We ran DFT-PBEsol on TaNb<sub>2</sub>Ga (P4/mmm, no. 123) and found that its elastic stiffness coefficient c<sub>13</sub> is 125.6 GPa, its elastic stiffness coefficient c<sub>33</sub> is 305.6 GPa, its elastic stiffness coefficient c<sub>44</sub> is 81.15 GPa, its ħω_p (directional average) is 3.892 eV, its ω<sub>p</sub> (basal plane) is 3.636 eV and its Drude ħω_p (c-axis component) is 4.358 eV. When PdNi2AgIn2 (Cmmm) is calculated with rMS-RPBEl, the average volume per atom is 17.9 Å³ per atom.